Compound & Symmetry & System & Theory & Remark & Result \\
\hline
tetragonal KNb2Ni8Bi2 & No. 139 & - & r2SCAN & - & energy of formation -0.21 eV per atom \\
monoclinic Sr4Pb3Cu2S8 & No. 12 & - & HSE06 & - & calculated band gap 1.65 eV \\
rhombohedral CuTaO3 & No. 148 & - & r2SCAN+U+rVV10 & - & density 8.42 g/cm³; energy above competing phases 97 meV/atom \\
triclinic Fe4As5Te3(01-1) & No. 1 & - & r2SCAN & may be polar & surface energy 0.93 J/m² \\
hexagonal AlHf2TaN4 & No. 186 & - & r2SCAN & - & density 11.47 g/cm³; energy above competing phases 256 meV/atom; cohesive energy 6.88 eV/atom; states at Fermi level 0.16 per eV per atom \\
orthorhombic AuReO4 & No. 63 & - & r2SCAN & - & volume 16.9 Å³ per atom \\
triclinic Na3Ru4O12 & No. 1 & - & r2SCAN & - & largest atomic moment 1.26 μB; magnetisation 0.00 T \\
SrMg2Se3 & P-3m1 & (10-12) surface & r2SCAN+rVV10 & - & ionization potential 5.01 eV \\
tetragonal Sc3Ag2Zn2 & No. 107 & neutral zinc vacancy defect & r2SCAN & - & change of the net moment by a vacancy 0.00 μB \\
monoclinic Nb13Co11Ge12 & No. 6 & - & r2SCAN & - & bulk modulus 188 GPa \\
tetragonal Nb3Zn & No. 129 & - & r2SCAN & - & energy of formation 0.03 eV per atom \\
orthorhombic scandium molybdate & No. 60 & - & r2SCAN & - & bulk modulus 33 GPa \\
rhombohedral LiDyO2 & No. 166 & - & r2SCAN+rVV10 & - & electrons' distance to the next band at their edge 3.46 eV; holes' least distance to the next band, among the states near their edge 0.11 eV; hole mass in the lightest direction 1.43 mₑ; hole mass in the heaviest direction 2.69 mₑ; distance from the holes' edge to the other spin's 0.00 eV; holes' distance to the next band at their edge 0.38 eV \\
trigonal SrCu2GeSe4 & No. 152 & - & HSE06 & - & calculated band gap 1.69 eV \\
LiAgAuTaO4 & P2/c & - & HSE06 & - & volume 13.0 Å³ per atom \\
triclinic Cs7Mo3O13 & No. 2 & - & r2SCAN+U & the magnetic order is undecided & net moment 0.04 μB per atom \\
Ni(HF2)3 & P-1 & - & r2SCAN+U & the magnetic order is undecided & largest atomic moment 0.91 μB; magnetisation 0.00 T; lead of parallel spins over the best other order 0.0 meV per magnetic atom \\
triclinic Ni3CrO4(SeO4)2 & No. 2 & - & r2SCAN+rVV10 & - & net moment 0.00 μB per atom \\
trigonal PdPtCu & No. 156 & - & r2SCAN & - & bulk modulus 207 GPa \\
triclinic NbMo3Co4Si4 & No. 1 & - & r2SCAN & the magnetic order is undecided & largest atomic moment 0.24 μB; magnetisation 0.00 T; size of the spin polarisation at Fermi level 0.00 %; lead of parallel spins over the best other order -1 meV per magnetic atom \\
hexagonal NiCu8P3 & No. 173 & - & r2SCAN & - & volume 12.0 Å³ per atom \\
wurtzite boron nitride & - & - & r2SCAN+rVV10, without spin-orbit coupling, averaged at 300 K, over all directions & - & mean hole mass 0.92 mₑ \\
Sr3SbBr3 & P21/m & - & r2SCAN & - & density 3.87 g/cm³; cohesive energy 3.71 eV/atom \\
hexagonal La12Ru36Si23N & No. 187 & - & r2SCAN & - & volume 16.5 Å³ per atom \\